First-principles data

formula	symmetry	case	method	electron affinity χ [eV]
AgZn2GaO4	I-42m	(110) surface, terminated by O over 2 Zn, from the bulk band edges	r2SCAN meta-GGA	5.62
YCu2O4	C2/c	(11-1) surface, terminated by O over O and 3 Cu, from the bulk band edges	HSE06 hybrid DFT	6.77
Ga3AlSb4	P-43m	(210) surface, ending in Al (out of GaAl) over half a plane of Sb, half a plane of Ga and 2 Sb, from the bulk band edges	HSE06 hybrid DFT	3.65
Ba2MgSeO6	Fm-3m	(111) surface, terminated by half a layer of Mg over Ba, from the bulk band edges	HSE06 hybrid DFT	2.04
Hg2GeO4	Fddd	(111) surface, terminated by Hg over O, from the bulk band edges	HSE06 hybrid DFT	4.54
luzonite-type In0.75Ga0.25As	P-43m	(210) surface, terminated by As over 2 In, from the bulk band edges	HSE06 hybrid DFT	4.36
Cs2V5O13	I4mm	(101) surface, ending in half a plane of O over O, from the bulk band edges	r2SCAN+U	4.16
BaPtO3	P63mc	(10-10) surface, ending in Ba over O, from the bulk band edges	HSE06 hybrid DFT	0.90
ordered ZnTe0.5Se0.5	P-4m2	(100) surface, terminated by ZnTe over ZnSe, from the bulk band edges	r2SCAN+rVV10	4.09
ordered CdTe0.75S0.25	Pmn2_1	(110) surface, terminated by Te over Cd and Te, from the bulk band edges	r2SCAN+rVV10	4.44
SrSn2Se3	Immm	(103) surface, terminated by SrSn2Se3 over SrSn2Se3, from the bulk band edges	HSE06 hybrid DFT	2.95
Ba2BiIrO6	P-1	(110) surface, ending in 2 O over BiIr, from the bulk band edges	r2SCAN meta-GGA	4.50